{"formula": "Sr2MnFeO5", "sg": "I4mm", "xc": "r2SCAN meta-GGA", "largest atomic moment [μB]": 3.46, "magnetisation [T]": 0.00, "lead of parallel spins over the best other order [meV per magnetic atom]": -192.5}
{"formula": "monoclinic Fe2P2O7", "sg": "#15", "xc": "r2SCAN+U", "largest atomic moment [μB]": 3.33, "magnetisation [T]": 0.00, "lead of parallel spins over the best other order [meV per magnetic atom]": -2}